Calculated properties

O$_6$Pb$_2$ScTa (Amm2), +1.2% biaxial strain in the (010) plane; PBEsol; wavenumber of the lowest-lying optical phonon at the Brillouin zone centre (negative if imaginary): 45.49 cm^-1